Computed values

According to EAM (force field), NiPd5 (space group C2/m) has a shear modulus (Hill average) of 51.96 GPa, a Young's modulus (Hill average) of 142.9 GPa, a Poisson's ratio (Hill average) of 0.375, a longitudinal speed of sound in a polycrystal of 4.758 km/s, a transverse speed of sound in a polycrystal of 2.128 km/s and an elastic Debye temperature of 294.8 K.
At the EAM (force field) level, Pd14PtFe (space group Amm2) shows a shear modulus (Hill average) of 54.13 GPa, a Young's modulus (Hill average) of 148.6 GPa, a Poisson's ratio (Hill average) of 0.373, a longitudinal speed of sound in a polycrystal of 4.636 km/s, a transverse speed of sound in a polycrystal of 2.088 km/s and an elastic Debye temperature of 287.2 K.
According to PET-OMat-S (machine-learned potential), CoPt6Al (space group P4/mmm) has a shear modulus (Hill average) of 74.23 GPa, a Young's modulus (Hill average) of 199.6 GPa, an elastic constant C11 of 284.3 GPa, an elastic constant C12 of 179.5 GPa, an elastic constant C13 of 178.1 GPa and an elastic constant C33 of 287.2 GPa.
According to GFN1-xTB (tight binding), CdBe4Te5 (space group I-4m2) has a shear modulus (Hill average) of 40.73 GPa, a Young's modulus (Hill average) of 103.6 GPa, an elastic constant C11 of 144.2 GPa, an elastic constant C12 of 27.43 GPa, an elastic constant C13 of 54.58 GPa and an elastic constant C33 of 118.5 GPa.
According to SevenNet-l3i5 (machine-learned potential), HfIn2MgO6 (space group R-3) (using the MgLa2HfO6 cell parameters) has a shear modulus (Hill average) of 48.03 GPa, a Young's modulus (Hill average) of 122.3 GPa, an elastic constant C11 of 187.5 GPa, an elastic constant C12 of 84.15 GPa, an elastic constant C13 of 38.88 GPa and an elastic constant C33 of 134.4 GPa.
At the PET-OMat-S (machine-learned potential) level, Mg5Sn3 (space group P4/mmm) (on the lattice of Cd5Sn3) shows a shear modulus (Hill average) of 9.14 GPa, a Young's modulus (Hill average) of 25.37 GPa, an elastic constant C11 of 71.76 GPa, an elastic constant C12 of 30.08 GPa, an elastic constant C13 of 23.34 GPa and an elastic constant C33 of 50.88 GPa.
At the PET-OMat-S+D3(BJ) (machine-learned potential) level, ordered Mg0.2Cd0.4Hg0.4S (space group R3m) shows a shear modulus (Hill average) of 15.77 GPa, a Young's modulus (Hill average) of 43.30 GPa, an elastic constant C11 of 83.84 GPa, an elastic constant C12 of 46.12 GPa, an elastic constant C13 of 40.76 GPa and an elastic constant C33 of 88.17 GPa.
At the MACE-MPA-0 (machine-learned potential) level, MnPtSi2 (space group P21) shows a shear modulus (Hill average) of 42.77 GPa, a Young's modulus (Hill average) of 108.3 GPa, a Poisson's ratio (Hill average) of 0.267, a longitudinal speed of sound in a polycrystal of 3.703 km/s, a transverse speed of sound in a polycrystal of 2.089 km/s and an elastic Debye temperature of 294.5 K.